Calculated properties

Formula  Symmetry  Theory  Remark  E_mix (ref. Rb₂PdSSe and K₂PdSSe, both Cm) [meV atom⁻¹]
triclinic K5 Pd4 Rb3 S4 Se4  P1  LDA  doubtful: it includes the strain energy of another functional's geometry  4.389